HSE06 predicts that Ar_i^{0} in RbGeO6I (space group P312) (27-atom cell) has a computed widest gap near the Fermi level of 4.731 eV and a computed gap between filled and empty levels of 4.731 eV.

PBEsol predicts that Ni substituting for Ag in Ti3AgCu4 (space group Pmm2) (1 in 4) has a density of states within about 0.4 eV of the Fermi level of 0.814 states/eV per atom.

r²SCAN predicts that a (110)-oriented surface of Cu3Ag2Pt (space group Pmmm) (4.4 Å film) has a surface energy of 1.22 J/m².

MACE-MPA-0 (machine-learned potential) predicts that Pb7S2Se2Te3 (space group P-1) has a shear modulus (Hill average) of 20.62 GPa, a Young's modulus (Hill average) of 52.46 GPa, a Poisson's ratio (Hill average) of 0.272, a longitudinal speed of sound in a polycrystal of 2.924 km/s, a transverse speed of sound in a polycrystal of 1.636 km/s and an elastic Debye temperature of 171.4 K.

MS2 predicts that Sn_Y in TlYSeTe (space group R3m) (1 in 7) has a computed widest gap near the Fermi level of 1.125 eV and a computed gap between filled and empty levels of 0.000 eV.

r²SCAN+D4 gives a (101)-oriented surface of Sr4Ba3 (space group I4/mmm) (9.5 Å film) a surface energy of 0.39 J/m².

r²SCAN+rVV10 gives a (001)-oriented surface of Cu4Ni4Pd (space group I4/mmm) (3.5 Å film) a magnetic moment of 0.33 μB per atom.

AM05 predicts that Va_Mo^{0} (site 2 of 4) in RuMo4Ti3N8 (space group Cm) (32-atom cell) has a density of states within about 0.4 eV of the Fermi level of 0.419 states/eV per atom.

SevenNet-l3i5 (machine-learned potential) predicts that Va_P^{0} (6-fold site) in Pd4La2P3 (space group C2) (36-atom cell, from the pure elements) has a formation energy of 2.01 eV.

r²SCAN+SOC predicts that CdZnHgSSe2 (space group P1) has a volume of 25.6 Å³ per atom.

PBEsol gives InAlSc4N6 (space group Cmmm) a shear modulus (Hill average) of 147.6 GPa, a Young's modulus (Hill average) of 358.4 GPa, a highest zone-centre vibration of the computed cell of 616.5 cm⁻¹, a Poisson's ratio (Hill average) of 0.214, a longitudinal speed of sound in a polycrystal of 8.919 km/s and a transverse speed of sound in a polycrystal of 5.378 km/s.

HSE12s predicts that Pt_Bi^{0} in Pt5SiBi (space group P4/mmm) (28-atom cell) (remark: doubtful: the average over energy may be far from the value at the Fermi level itself, and can even change the other way) has a density of states within about 0.4 eV of the Fermi level of 0.345 states/eV per atom.

LDA predicts that CaSr2P2O8 (space group R-3m) has a hole mass (harmonic mean over directions) of 1.886 m_e.

r²SCAN+rVV10 predicts that a neutral Co vacancy in CoNi2AgAl4 (space group P4/mmm) (32-atom cell, from the pure elements) has a formation energy of 0.95 eV.

MS0 predicts that PrLiGe (space group P-62m) has a largest spin moment on one atom of 1.939 μB.

PBEsol predicts that a (100)-oriented surface of NbEuNaKO5 (space group P4/nmm) (11.3 Å film) has a largest spin moment on one atom of 6.090 μB.

GAM gives the (110) surface of Y5Au4Al (space group P4/mmm) (5.0 Å film) (remark: doubtful: it includes the strain energy of another functional's geometry) a surface energy of 1.12 J/m².

r²SCAN predicts that CuZn2GaTe4 (space group I-42m) has a computed widest gap near the Fermi level of 1.128 eV and a computed gap between filled and empty levels of 1.128 eV.

r²SCAN-L gives a (001)-oriented surface of Ra2GeO4 (space group I4/mmm) (13.3 Å film) a computed band gap of 1.90 eV.

r²SCAN gives Y_Pd in L12 Pd3V (1 in 24) a lattice constant a of 3.920 Å, a mean distance from the doped site to its 12 nearest neighbours of 2.857 Å and a change in volume per atom of 2.958 %.

r²SCAN+D3(BJ)-ATM predicts that a (11-20)-oriented surface of ScYAsTe (space group R3m) (8.0 Å film) has a density of states within about 0.2 eV of the Fermi level of 0.456 states/eV per atom.

vdW-DF2 gives Sc_Ni^{0} in Ni2ScP2 (space group I4/mmm) (25-atom cell, from the pure elements) (remark: doubtful: it includes the strain energy of another functional's geometry) a formation energy of 2.23 eV.

HSE06 predicts that a (10-10)-oriented surface of Ga3As2Sb (space group P31m) (12.3 Å film) has an electron affinity of 3.67 eV.

SG4 predicts that Ge_C in Ti3CN2 (space group P2_1/m) (1 in 4) (remark: doubtful: it includes the strain energy of another functional's geometry) has a substitution energy of 4.43 eV.